First-principles data

At the r²SCAN level, MoRhP in Pnma, orthorhombic shows a magnetic moment per atom of 0.00 μ_B/atom.

At the r²SCAN level, Ni5(PO4)4 in P-1, triclinic shows a ρ_calc of 4.26 g/cm3 and an atomization energy per atom of 5.10 eV/atom.

According to r²SCAN, schafarzikite-type NiSb2O4 has a shear modulus of elasticity of 22 GPa and an E of 58 GPa.

According to r²SCAN, Sc3Co7B2 in R-3m has a highest magnetic moment on any atom of 1.79 μB, a saturation magnetisation μ_0M_s of 0.00 T, an abs((N_↑ − N_↓)/(N_↑ + N_↓)) at EF of 0.00 % and a magnetic energy difference ΔE = E_other − EFM (lowest-energy other order) of -24 meV per magnetic atom.

According to r²SCAN, Li3IrO4 in Cmmm, orthorhombic has an equilibrium crystal shape (ECS) elongation of 1.01, a particle flatness (Wulff model) of 1.26, a percentage of total facet area from the dominant form in the equilibrium morphology of 34 %, an average surface energy of the equilibrium crystal shape of 1.04 J m⁻², a 5 nm particle formation energy of -1.572 eV/atom and an equilibrium morphology sphericity of 0.91.

At the r²SCAN0 level, Ba11Sr4CaO16 in I4/mmm shows a magnetic moment per atom of 0.00 μ_B/atom.

According to r²SCAN+U, Ca3Ni3(AsO4)4 in P2_1/c, monoclinic has an average volume per atom of 13.2 Å³ per atom.

According to r²SCAN, Pt5Be3 in P4/mmm, tetragonal has an average volume per atom of 12.3 Å³ per atom.

According to r²SCAN+rVV10, a neutral silver vacancy (V_Ag) in AgHg2InTe4 in I-42m, tetragonal (Ag-rich) has an E_form of 0.37 eV.

According to r²SCAN+rVV10, a (001)-oriented surface of Li2CaGeO4 in I-42m, tetragonal (remark: may be polar) has a specific surface energy of 2.26 J m⁻².

According to r²SCAN, a (103)-oriented surface of ThFeAsN in P4/nmm, tetragonal (remark: may be polar) has a specific surface energy of 1.08 J m⁻².

At the r²SCAN level, Hf3MnRu4 in P4/mmm, tetragonal shows a bulk modulus K of 201 GPa.